According to RPBE on r2SCAN geometries, an added Cu atom in a-Ni50Zr50 (starting positions at the largest voids, after relaxation, mean over sites) (remark: not checked against measurements; a learned potential made the glass) has a solution energy referenced to bulk Cu of 0.15 eV and a solution energy at the transition state of the lowest-barrier hop (bulk Cu reference) of 0.83 eV.